TiN(111)/m-HfO$_{2}$(001)/TiN(111) stack, Ti atom (bonded to 4 N at 2.05 to 2.11 Å and 1 O at 2.23 Å; bonded to the added N; in the electrode's outer plane) at interstitial N (1.4 Å outside the electrode's outer plane) in a stack
functional: PBEsol ΔSCF on r2SCAN geometries
remark: atoms' shifts narrowly missed their lab check; one small model of the interface
core-level Ti 2p binding-energy shift (relative to the same atom without the defect): 0.13 eV
initial-state part of the Ti 2p shift (relative to the same atom without the defect): 0.13 eV
final-state (screening) part of the Ti 2p shift (relative to the same atom without the defect): 0.00 eV